When diamond (Fd-3m) with As on 3.12% of the C sites (5.5×10²¹ cm⁻³) (periodic array of neutral dopants, at the undoped r2SCAN lattice) is calculated with r2SCAN (remark: not checked against measurements), the calculated ΔEg from dopant-induced strain only is -0.156 eV.